First-principles data

An aluminum-for-carbon substitution (Al_C) in 4H-SiC (4H polytype, hexagonal (h) C site, charge -1, no free-carrier scattering, 1e20 defects/cm³, averaged over directions) was studied in PBEsol (partly with r²SCAN force constants) + T-matrix and Boltzmann transport (remark: the same calculation in r2SCAN missed its lab check on dopants that give free carriers; the defect's scattering is probably a little low; from a small supercell, whose images affect the defect strongly), where its lattice contribution to the thermal conductivity at 200 K equals 317 W/(m·K), its lattice contribution to the thermal conductivity at 400 K equals 133 W/(m·K) and its lattice contribution to the thermal conductivity at 600 K equals 89.7 W/(m·K).